First-principles data

Calculations on tetragonal Ba2NaAuO4 (P4/mmm) with SevenNet-l3i5 (machine-learned potential) yield a bulk elastic modulus of 68 GPa.